Computed values

Task: estimate the DD-r2SCANH result for NaSr2AcTe2Se2 [#10] (+3% axial strain along [010] at fixed cross-section).
Answer: calculated minimum direct band gap 2.741 eV